## monoclinic ZrO2 (P21/c), Sr on Zr's site next to Ta on Zr's site
r²SCAN results
pairing energy ((Sr(Zr)-Ta(Zr))¹⁻ formed from Sr(Zr)²⁻ + Ta(Zr)¹⁺, isolated defects minus complex): 0.51 eV
pairing energy ((Sr(Zr)-Ta(Zr))²⁻ formed from Sr(Zr)²⁻ + Ta(Zr)⁰, isolated defects minus complex): 0.20 eV